{"formula": "CuAu-I Ga0.5Al0.5As", "case": "indium incorporated on the gallium sublattice, ordered alloy, under the most favorable growth conditions for the defect, Δμ_In = -0.78 eV and Δμ_Ga = -0.9 eV relative to the elemental phases", "xc": "r2SCAN with HSE06 band edges", "remark": "not checked against measurements", "formation energy (charge 0, Fermi level at VBM) [eV]": 0.11, "formation energy with the Fermi level at midgap [eV]": 0.11}